| Compound | Symmetry | Case | Method | Remark | Result |
|---|---|---|---|---|---|
| atomic I adsorbed on Al-terminated γ-TiAl(110) | - | - | detailed balance with unit sticking on RPBE//rev-vdW-DF2 | the same calculation in rev-vdW-DF2 missed its lab check on binding energies | common logarithm of the desorption rate coefficient k_des in s⁻¹ at 200 °C -9.0; common logarithm of the desorption rate coefficient k_des in s⁻¹ at 300 °C -5.0; common logarithm of the desorption rate coefficient k_des in s⁻¹ at 400 °C -2.3 |
| InGaZnO₄ with an amorphous structure | - | O atom (bonded to 2 In and 1 Ga; 2.95 Å from the defect) at an O vacancy holding two H (charge +2; as one H on metal and a hydroxyl; the missing O was bonded to 3 In and 1 Zn; nearest metals Zn at 1.7 Å, In at 2.2 Å, In at 2.3 Å, In at 2.5 Å and Zn at 3.0 Å) | LAK on r2SCAN geometries | such values missed their lab check; a learned potential made the glass | NQCC C_Q for ¹⁷O 3.82 MHz |
| opposite-side S divacancy in free-standing 1T-phase monolayer ZrS₂ | - | - | HSE06 | depends on the cell's size; the same atoms are lower as another defect; not checked against measurements | pairing energy (neutral defects, > 0 is attractive) -0.45 eV |
| zincblende aluminium antimonide | - | Te_Sb center, q = +1, defect density 1×10²⁰ cm⁻³, without phonon-carrier scattering | r2SCAN + T-matrix and Boltzmann transport | this method missed its lab check on dopants that give free carriers; the defect's scattering is probably a little low | mean defect-induced phonon scattering rate at 0.5 THz 0.0020 ns⁻¹; mean defect-induced phonon scattering rate at 1 THz 0.041 ns⁻¹; mean defect-induced phonon scattering rate at 1.5 THz 0.63 ns⁻¹; mean defect-induced phonon scattering rate at 2 THz 3.0 ns⁻¹; mean defect-induced phonon scattering rate at 3 THz 2.5 ns⁻¹ |
| the reaction 8 AlH3(N(CH3)3)(g) + RuCl2(CO)3(g) → RuAl6(s) + 2 AlCl(g) + 8 N(CH3)3(g) + 3 CO(g) + 12 H2(g) | - | - | ωB97M(2) with measured sublimation enthalpies and rev-vdW-DF2's formation energy of the solid | the same calculation in ωB97M-V missed its lab check | reaction enthalpy at 298 K 1.20 eV |
| the aqueous cleavage of the Si-O bond of Si(NH2)3-OSiH3 (a cluster model of silicon oxynitride) by HF | - | 3 further explicit waters, etchant at 1 mol/L, an alternative to the lowest path found, associative path | DLPNO-CCSD(T)/CBS//B3LYP-D4 plus ωB97M-V/SMD solvation | this method missed its lab check | activation free energy at 25 °C (largest rise from the reactants or any earlier minimum) 82.5 kJ/mol |
| Al(CH₃)₃F* + TiF₃* → Al(CH₃)₂F* + Ti(CH₃)F₃* step on the (110) surface of Al₃Ti with Al termination | - | - | rev-vdW-DF2 | this method puts whole depositions too far uphill | ΔE_r (each adsorbed species calculated separately) -1.04 eV |
| TiO₂:N,F (rutile, 1 N_O + 1 F_O in 8 f.u.) | - | most stable configuration found, fully relaxed cell, monoclinic Cm, parent rutile axes with a ≤ b, monodomain, constant strain, T = 0 K | r2SCAN+rVV10 with PBEsol's Born charges and ε∞ | this method missed its lab check; undoped rutile TiO2 comes out much too soft | average static permittivity ⟨ε_s⟩ 121; static relative permittivity along the a axis 99.4; static dielectric constant along b 99.4; static ε_r along c 164 |
| diamond cubic Si | Fd-3m | Cd on Si's site, charge +1, spin 3/2, about Td symmetry, nucleus: Si with 4 Si at 2.35 Å, 7.72 Å from the atom with the most spin, mean of 12 alike | DD-PBE0 on HSE06 geometries | the isotropic part lacks core polarization | ²⁹Si isotropic hf coupling (A_xx + A_yy + A_zz)/3 -1.47 MHz; anisotropic ²⁹Si hyperfine constant b (A∥ = a + 2b) -0.80 MHz |
| Ru(EtCp)2 adsorbed on Ru(10-11) | - | - | r2SCAN+rVV10//rev-vdW-DF2 | the same calculation in rev-vdW-DF2 missed its lab check | adsorption energy (negative values indicate binding) -2.07 eV; formation energy (reference species: Ru(s), CH₄(g), H₂(g)) 13.78 eV |
| reaction C₂H₅(a) → C₂H₄(a) + H(a) on PtSi(011), Si termination, b < a < c axis convention | - | - | optB88-vdW//rev-vdW-DF2 | the same calculation in rev-vdW-DF2 missed its lab check | forward activation barrier from the adsorbed reactant 1.59 eV |
| Fe-doped tetragonal (P42/nmc) Hf₀.₅Zr₀.₅O₂ with Fe on 12.5% of cation sites and compensating vacancies on 3.12% of O sites | - | fully relaxed Hf₁₄Zr₁₄Fe₄O₆₂ supercell, one special quasi-random structure | PBEsol | not checked against measurements; the tetragonal cell is distorted, and is tetragonal only on average | one third of the trace of the optical dielectric tensor 5.63 |
| shorted metal-ferroelectric-metal structure of Pca2_1 HfO₂(111) with W-terminated WN(0001) as top and bottom electrodes | - | single-domain slab with 6 cation planes, WN in the NiAs structure strained to fit it, atomically abrupt interfaces, polarization measured from the cubic fluorite structure | r2SCAN+rVV10 | not checked against measurements; the electrode is strained by up to 5.0% | polarisation along the film normal at mid-thickness as a proportion of its bulk value 122 % |
| formation of MoO₂(NH₂)Br* and H* from MoO₂(NH₃)Br* on the Mo/N-terminated β-Mo₂N(001) slab | - | - | harmonic transition-state theory on rev-vdW-DF2 | this method missed its lab check on barriers | 200 °C forward rate constant, log10(k/s⁻¹) 8.3; 300 °C forward rate constant, log10(k/s⁻¹) 9.0; 400 °C forward rate constant, log10(k/s⁻¹) 9.4; log10(k_rev/s⁻¹) at 300 °C, per site at unit coverages -1.2 |
| gaseous Ga(NEtMe)3 | - | name: tris(ethylmethylamido)gallium | PBE0-D3(BJ)//ωB97X-D3(BJ) | - | IE_v 7.10 eV |
| polar orthorhombic hafnium dioxide | Pca2₁, #29 | vacancy-assisted diffusion of substitutional N on O sites, path: the lowest for long-range travel along one line, charge +1 | PBEsol | a rival form or path lies close; not checked against measurements | migration volume (positive if pressure raises the barrier) 1.2 Å3; strain derivative of the migration barrier for biaxial strain in the (001) plane (tensile positive) -256 meV/%; slope of the hopping barrier versus tensile strain for uniaxial loading along [100] -67 meV/% |
| rutile TiO₂ codoped with 2 In_Ti and 2 F_O per 8 f.u. | - | lowest arrangement found, stress-free, space group Amm2, the ideal rutile cell's axes a ≤ b, single domain at 0 K and fixed strain | r2SCAN+rVV10 with PBEsol's Born charges and ε∞ | this method missed its lab check; undoped rutile TiO2 comes out much too soft | large-signal permittivity along b over ±1 MV/cm 58.9; b-axis induced polarization at E = 1 MV/cm (stiffer bias polarity) 5.01 μC/cm²; dielectric energy density at 1 MV/cm applied in the less easily polarised sense of the b axis 2.44 J/cm³; ΔP_b from 0 to 1 MV/cm (E ∥ b, softer sense) 5.24 μC/cm²; energy storage density at 1 MV/cm along b, in the softer direction 2.60 J/cm³ |
| fcc Au bicrystal boundary of Σ3 asymmetric tilt type, (111̄)∥(1̄1̄5), tilt axis [11̄0] | - | - | r2SCAN | a lower structure may exist | shortest Au-Au contact 2.76 Å |
| 4H-SiC | P63mc | O on C's site next to a vacancy of Si, 4H polytype, charge -2, on the Si site with 4 C at 1.88 to 1.89 Å and the C site with 4 Si at 1.88 to 1.90 Å, atom: C with 3 Si at 1.77 to 1.78 Å, 2.1 Å from the defect | r2SCAN | - | ground-state partial charge on carbon from Bader analysis -2.64 e; change in C Bader charge relative to the perfect crystal 0.09 e |
| Al₃Sc (scandium trialuminide) | Pm3̄m, #221 | Au_Al center, rich conditions defined by equilibrium with the elemental solids or by vacancy formation energies falling to zero, other intermetallic or compound phases disregarded | r2SCAN | not checked against measurements | heat of solution of bulk gold at the Al-rich limit -0.73 eV; heat of solution of bulk gold at the Sc-rich limit -1.38 eV |
| amorphous SiO₂ structure of typical density obtained via bond-switching moves | - | reaction Si-O + H2O → Si-OH + H-O of one molecule with one Si-O bond, lowest value found among bonds of this type | r2SCAN+rVV10 | this method missed its lab check on reaction energies; the glass is a bond-switching model | overall reaction energy from the free gas molecule and guest-free glass to the product (negative if downhill) -0.96 eV |
| GaN(0001), with OH on three in four of the top Ga atoms and H2O on the rest, after replacing 1.0 OH per nm² by F | - | reaction OH(surface) + 1/2 F2(g) → F(surface) + 1/2 O2(g) + 1/2 H2(g), 1.05 nm² cell | HSE06//r2SCAN+rVV10 | not checked against measurements; the polar slab has an unscreened field; the starting surface has a lower form | average ΔE of reaction over the coverage range from zero to the present coverage -0.70 eV |
| gas-phase DEA channel CHF₂OCH₃ + e⁻ → CH₃OCF₂⁻ (rearranged) + H | - | parent molecule: difluoromethyl methyl ether | PBE0-D3(BJ)//ωB97X-D3(BJ) | not checked against measurements | thermochemical threshold at 0 K 0.47 eV |
| hydrolysis of the Ti–O bond in the TiO₂ cluster model Ti(OH)₂F-OTi(OH)₃ by H2O in aqueous solution | - | hydrolyzed in pure water, 3 more waters included explicitly | r2SCAN-D4/SMD//B3LYP-D4 | this method missed its lab check; the change with temperature is unreliable; the metal has fewer neighbors than in many solids, so may react far more easily than its film; the metal may hold too few waters; ωB97M-V's barriers on metals are below measured ones; forms with a further bridge, which can be much lower, were left out | common logarithm of the transition-state theory (TST) rate per bond per second in pure water at 80 °C 6.5; common logarithm of the transition-state theory (TST) rate per bond per second in pure water at 160 °C 6.0 |